ωB97X-D3(BJ) predicts that gaseous PtHMe(cod)⁺ (doublet, cation of: (1,5-cyclooctadiene)hydrido(methyl)platinum) has a spin population on the CH₃ ligand from Hirshfeld analysis of 0.38 and a Hirshfeld spin population on the 1,5-cyclooctadiene ligand of 0.19.